First-principles data

Formula	Case	Functional	Imaginary frequency ν‡ (absolute value) [cm⁻¹]	Length of the additional Ga-H bond between the two reactants [Å]	Mayer bond index of the additional Ga–H bond joining the two reactants	Overall charge on the first reactant's atoms by Hirshfeld (stockholder) partitioning [e]
gas-phase silyl-transfer TS leading from the reactants Ga(CH3)3 and SiH2Cl2 to the products Ga(SiHCl2)(CH3)2 and CH4	along the singlet reaction coordinate	ωB97X-D3(BJ)	1360	1.68	0.26	0.08